DFT results

crystal & symmetry & method & V/N [Å^3/atom] \\
\hline
Ti₇GaN₂ & Fm3̄m & r2SCAN & 14.1 \\
La₂Zn₅Ga₃ & Ibam & r2SCAN & 19.4 \\